First-principles data

Calculations on P-site C (C_P) in SrPd3P (Pm, monoclinic) (substituted fraction x = 1/6) with PBEsol yield a N(E) within ~0.4 eV of EF of 0.403 states/eV per atom.
Calculations on a neutral In interstitial (In_i) in Sc6InS4 (P2_1/m, monoclinic) (44-site supercell) with BEEF-vdW yield a N(E) within ~0.4 eV of EF of 0.610 states/eV per atom.
With HSE03, we obtain for Ba2Ir3O9 (I23, cubic) a N(E) within ~0.4 eV of EF of 0.367 states/eV per atom.
With r²SCAN, we obtain for Ag19AuSn8 (P1) a N(E) within ~0.4 eV of EF of 0.295 states/eV per atom.
With PBEsol, we obtain for LaZn2GaGe (Cmme, orthorhombic) a N(E) within ~0.4 eV of EF of 0.247 states/eV per atom.
Calculations on Fe-site Cu (Cu_Fe) in Sc3Fe2Co7 (R-3m, rhombohedral) (substituted fraction x = 1/6) with SOGGA yield a N(E) within ~0.4 eV of EF of 1.170 states/eV per atom, a spin polarisation near the Fermi level of -42.81 %, a total spin moment ms of the cell of 32.85 Bohr magnetons and a maximum local spin moment of 2.287 Bohr magnetons.
With PBEsol, we obtain for neutral antisite Zr on the Zn sublattice (Zr_Zn) in Zr4ZnO2 (P2_1/m, monoclinic) (28-site supercell) a N(E) within ~0.4 eV of EF of 0.513 states/eV per atom.
With PBEsol, we obtain for a neutral Se vacancy (V_Se) in Y8PtSe3S4 (R-3m, rhombohedral) (32-site supercell) a N(E) within ~0.4 eV of EF of 0.484 states/eV per atom.
With mBEEF, we obtain for As-site Ge (Ge_As) in Sr2Ni2As2N (C2/m, monoclinic) (substituted fraction x = 1/8) a N(E) within ~0.4 eV of EF of 0.551 states/eV per atom.
Calculations on Fe substituting for Bi in Sr3BiO6 (R-3) (1 in 4) with r²SCAN yield a N(E) within ~0.4 eV of EF of 0.514 states/eV per atom, a spin polarisation near the Fermi level of -56.47 %, a total spin moment ms of the cell of 6.999 Bohr magnetons and a maximum local spin moment of 2.346 Bohr magnetons.
With r²SCAN+SOC, we obtain for neutral antisite Ga on the Sc sublattice (Ga_Sc) (next to 2 Ga, 1 Se and 3 Te) in Sc4GaTe2Se (P2/m, monoclinic) (32-site supercell) a N(E) within ~0.4 eV of EF of 0.382 states/eV per atom.
With PBEsol, we obtain for Ir4SeO7 (P1, triclinic) (middle impurity pair) a N(E) within ~0.4 eV of EF of 0.498 states/eV per atom and a pair interaction energy (negative = attractive) of -0.834 eV.
Calculations on a neutral Sc interstitial (Sc_i) in Sc3ZnAl3Ge2 (P31m, trigonal) (27-site supercell) with r²SCAN+SOC yield a N(E) within ~0.4 eV of EF of 0.494 states/eV per atom.
Calculations on AgCu2Al5 (Cm, monoclinic) with AM05 yield a N(E) within ~0.4 eV of EF of 0.290 states/eV per atom.
Calculations on Cu-site Pd (Pd_Cu) in TbCu4In (F-43m, cubic) (substituted fraction x = 1/16) with PBEsol yield a N(E) within ~0.4 eV of EF of 1.271 states/eV per atom, a spin polarisation near the Fermi level of -73.90 %, a total spin moment ms of the cell of 24.45 Bohr magnetons and a maximum local spin moment of 5.911 Bohr magnetons.
With HSE06, we obtain for Y substituting for La (13-fold site) in La6CoTe2 (P31m) (1 in 18) a N(E) within ~0.4 eV of EF of 0.822 states/eV per atom.